[rev-vdW-DF2] N2H4 adsorbed on Mo(110) precovered with 1.7 (Cp) per nm², 1.75 nm² cell (remark: this method missed its lab check on clean surfaces): adsorption energy (negative values indicate binding) = -1.43 eV
[vdW-DF2] SiMe3(NHSiMe3) adsorbed on bare Ru(0001), coverage 0.99 per nm², intact (remark: the same calculation in r2SCAN+rVV10 missed its lab check; at best metastable, as a reacted form is lower in r2SCAN+rVV10): E_ads (negative for stable adsorption) = -0.64 eV